crystal & space group & method & result \\
\hline
NaSrAcCl6 & P42nm & r2SCAN+rVV10 & mean Na Bader volume 9.4 Å^3; mean Sr Bader volume 19.0 Å^3; mean Ac Bader volume 24.9 Å^3; mean Cl Bader volume 38.3 Å^3 \\
SrPt & P63/mmc & DFT (r2SCAN) & mean Sr Bader volume 20.2 Å^3; mean Pt Bader volume 34.9 Å^3 \\
Zr4SnS8 & R-3m & DFT (r2SCAN) & mean Zr Bader volume 12.8 Å^3; mean Sn Bader volume 21.6 Å^3; mean S Bader volume 29.6 Å^3 \\
LiSiBO4 & I-4 & DFT (r2SCAN) & mean Li Bader volume 3.2 Å^3; mean Si Bader volume 2.8 Å^3; mean B Bader volume 1.1 Å^3; mean O Bader volume 14.7 Å^3 \\
B & P42/nnm & DFT (r2SCAN) & mean B Bader volume 7.7 Å^3 \\
C14H11N2NdO11 & P-1 & r2SCAN+rVV10 & mean N Bader volume 12.8 Å^3; mean H Bader volume 3.2 Å^3; mean Nd Bader volume 15.8 Å^3; mean C Bader volume 8.4 Å^3; mean O Bader volume 16.1 Å^3 \\
C8H6CdCl2N4 & Cmcm & r2SCAN+rVV10 & mean Cd Bader volume 15.4 Å^3; mean C Bader volume 10.6 Å^3; mean N Bader volume 14.2 Å^3; mean H Bader volume 5.0 Å^3; mean Cl Bader volume 30.1 Å^3 \\
Mo2Ir3Zn & P4/mmm & DFT (r2SCAN) & mean Mo Bader volume 12.4 Å^3; mean Ir Bader volume 17.1 Å^3; mean Zn Bader volume 10.2 Å^3 \\
RbSr2NpO6 & P21/c & DFT (r2SCAN) & mean Rb Bader volume 25.7 Å^3; mean Sr Bader volume 18.1 Å^3; mean Np Bader volume 13.3 Å^3; mean O Bader volume 16.7 Å^3 \\
Pt2SbS6 & C2/m & r2SCAN+rVV10 & mean Pt Bader volume 15.7 Å^3; mean Sb Bader volume 17.2 Å^3; mean S Bader volume 23.0 Å^3 \\
C16H13BN2 & P21 & r2SCAN+rVV10 & mean C Bader volume 10.9 Å^3; mean H Bader volume 6.3 Å^3; mean B Bader volume 2.4 Å^3; mean N Bader volume 16.5 Å^3 \\
NiRh4Ir2Pt2 & C2/m & DFT (r2SCAN) & mean Ni Bader volume 10.0 Å^3; mean Rh Bader volume 13.6 Å^3; mean Ir Bader volume 14.9 Å^3; mean Pt Bader volume 15.5 Å^3 \\